First-principles data

Al1 Ge1 Li1 S4 (101) in No. 82 by r2SCAN+rVV10 (remark: may be polar) => surface energy 0.73 J/m²